Calculated properties

O_i near the a-Al₂O₃/a-In₃GaZn₂O₈ interface, a-In₃GaZn₂O₈, 2.4 Å from interface 1, neighbours 2 Ga + 1 O at q = +2, 2 Ga + 1 Zn at q = -2 by TASK (remark: one site in one model; a metastable level in HSE06; the glass itself may hold the carrier; not converged with the cell's size; its depth differs with its charge; the same calculation in HSE06 missed its lab check) → transition level above valence band of amorphous In3GaZn2O8 (-1/-2) 0.07 eV
reaction Si3H8* → SiH3SiHSiH3* + H* on Si-terminated IrSi(011) (axes b < a < c) precovered with 2.5 CH2CHCH2 per nm², slab area 1.57 × 10⁻¹⁴ cm² per cell by harmonic transition-state theory on RPBE//rev-vdW-DF2 (remark: the layer rearranges into a higher form than its reference, and a lower one may exist; an adsorbate has partly split) → log10 of the backward rate constant in s⁻¹ (300 °C, per site at unit coverages) -6.8
HfZrO₄ in Pc, nitrogen–aluminum defect pair (N_{O}–Al_{Hf}), polar orthorhombic phase, Hf and Zr in alternate (001) planes, charge +3, spin 1/2, on the O site with 2 Hf and 1 Zr at a mean 2.11 Å, about C1 symmetry, nucleus: Hf with 7 O at 2.08 to 2.28 Å, 3.03 Å from the atom with the most spin by PBEsol on HSE06 geometries (remark: the isotropic part lacks core polarization) → isotropic ¹⁷⁷Hf hyperfine coupling a 5.98 MHz, axial ¹⁷⁷Hf hyperfine coupling b (A∥ = a + 2b) 0.88 MHz
gas-phase ligand exchange SnCl2 + Al(N(CH3)2)3 → Sn(N(CH3)2)Cl + Al(N(CH3)2)2Cl by PBE0-D3(BJ)//ωB97X-D3(BJ) (remark: not checked against measurements) → reaction enthalpy at 298 K -10.8 kJ/mol
wurtzite ZnO with Ca on 25% of the cation sites, (0001) film at +3% biaxial strain, one quasi-random Zn36Ca12O48 cell by GGA-PBEsol (remark: the same calculation in r2SCAN+rVV10 missed its lab check) → optical permittivity perpendicular to c 4.45, optical permittivity along c 4.46
amorphous SiO2 between Mo(110) electrodes with 1.8 more O per nm², added F atom (bonded to 2 Mo at 2.14 Å with an angle of 81°; 1.7 Å into the amorphous SiO2 from the electrode's outer plane) at interstitial F (1.7 Å into the amorphous SiO2 from the electrode's outer plane) in a stack by PBEsol ΔSCF on r2SCAN geometries (remark: atoms' shifts narrowly missed their lab check; one small model of the interface; the stack has a lower, rebuilt form; the oxide's binding energies are probably too high) → core-level F 1s binding energy (from the Fermi level, calibrated to one measured line) 684.01 eV
a-In–Ga–Zn–O with cation ratio In:Ga:Zn = 10:1:1, O atom (bonded to 3 In and 1 Ga; to 2 In and 1 Ga without the defect; 3.26 Å from the defect) at interstitial H (charge -1; as a hydroxyl; nearest metals In at 2.7 Å, In at 2.8 Å, In at 2.8 Å, In at 3.0 Å and In at 3.0 Å) by r²SCAN (remark: not checked against measurements; a learned potential made the glass; metals trap two of the electrons, and in HSE06 such forms are almost never as stable as charge +1; includes a lasting rearrangement of the glass; without the cell's charged background, about 0.2 eV higher per unit of positive charge; with the core hole its sign may differ) → initial-state O 1s binding-energy shift (relative to its element's mean in the defect-free film) -0.33 eV, initial-state O 1s binding-energy shift (relative to the same atom without the defect) -0.35 eV
4H-SiC, gallium–carbon defect pair (Ga_{Si}–C_{Si}), 4H polytype, charge 0, spin 1/2, on the hexagonal site of Si and the quasi-cubic site of Si, about Cs symmetry, nucleus: C with 1 C at 1.59 Å, 2 Si at 1.93 Å and 1 Ga at 2.20 Å, with the most spin by r2SCAN on HSE06 geometries → net spin on the atom (in its Voronoi cell) 0.365 electrons